Simulation summary

- fcc Ag(111) with an O coverage of 4.3 atoms/nm², randomly deposited and annealed, ensemble average over 2 supercells, each 117 Å² in surface area: DFT (r2SCAN) (remark: some of the deposited atoms didn't stay) mean Ag-O bond length between added atoms and the substrate 2.17 Å